zinc selenide, strontium-for-zinc substitution / HSE06 / nearest-neighbour Sr–Se distance, charge state +1: 2.84 angstrom / magnitude of the Sr displacement from its lattice site for defect charge +1: 0.91 angstrom / nearest-neighbour Sr–Se distance, charge state 0: 2.79 angstrom / magnitude of the Sr displacement from its lattice site for defect charge 0: 0.12 angstrom